Computed values

1. Zr3WN6 [Cmc21, #36]: PET-OMat-S (machine-learned potential) mean atomic volume 13 Å3/atom